Computed values

| Formula | System | Functional | Remark | ΔH(298 K) relative to separated reactants [kJ mol⁻¹] |
|---|---|---|---|---|
| product complex (PC) of the gas-phase protolysis reaction Sc(N(CH3)2)3 + N2H4 → Sc(N(CH3)2)2(NH2NH) + HN(CH3)2 | singlet | ωB97M-V//ωB97X-D3(BJ) | not checked against measurements | -162.1 |